DFT results

With ωB97M-V without VV10//ωB97X-D3(BJ), we obtain for gaseous AsCl3 (name: arsenic trichloride) (remark: not checked against measurements) an α_iso (static, electronic) of 11.1 Å³. With ωB97M-V without VV10//ωB97X-D3(BJ), we obtain for gaseous Rh(NMe2) (name: (dimethylamido)rhodium) (remark: not checked against measurements) an α_iso (static, electronic) of 11.7 Å³. Calculations on gaseous MgMe (name: methylmagnesium) with ωB97M-V without VV10//ωB97X-D3(BJ) (remark: not checked against measurements) yield an α_iso (static, electronic) of 11.5 Å³. Calculations on gaseous PtS2 (name: platinum disulfide) with ωB97M-V without VV10//ωB97X-D3(BJ) (remark: not checked against measurements; spin-contaminated) yield an α_iso (static, electronic) of 13.1 Å³. Calculations on gaseous RhMe(CO) (name: carbonyl(methyl)rhodium) with ωB97M-V without VV10//ωB97X-D3(BJ) (remark: not checked against measurements) yield an α_iso (static, electronic) of 9.73 Å³. With ωB97M-V without VV10//ωB97X-D3(BJ), we obtain for gaseous Zn(NEtMe)2 (name: bis(ethylmethylamido)zinc) (remark: not checked against measurements) an α_iso (static, electronic) of 18.1 Å³. With ωB97M-V without VV10//ωB97X-D3(BJ), we obtain for gaseous AlH2(SiH3) (name: dihydrido(silyl)aluminium) (remark: not checked against measurements) an α_iso (static, electronic) of 9.52 Å³. With ωB97M-V without VV10//ωB97X-D3(BJ), we obtain for gaseous In(allyl) (name: (allyl)indium) (remark: not checked against measurements; a structure keeps a stray imaginary mode) an α_iso (static, electronic) of 13.0 Å³.